crystal; space group; case; method; magnetic moment [μB/atom]
MoNi7; Fm-3m; -; PBEsol+SOC; 0.1
Mn3FePd4; P2/m, monoclinic; -; GGA-PBEsol; 2.0
InNi5; P-62m; -; GGA-PBEsol; 0.2
Co3Ge; P63/mmc; -; vdW-DF-cx; 0.8
Co3FePdNi3; P4mm, tetragonal; -; HSE; 1.4
NdRu2AsP; I4mm, tetragonal; in the LaRu2AsP lattice; r²SCAN; 0.7
CoAu7; I4/mmm; on the lattice of CoPd7; GGA-PBEsol; 0.2
CoPd2; Cmcm; -; LDA (VWN); 0.9
CrPt6Cu; Fm-3m, cubic; -; r²SCAN; 0.4
MnPt7; I4/mmm, tetragonal; +1.5% [110] uniaxial strain; GGA-PBEsol; 0.6
FeCo4Ni2Pd; Pm, monoclinic; -; DFT-LDA; 1.4
Ti2Ag; Cmmm, orthorhombic; -; DFT-LDA; 0.0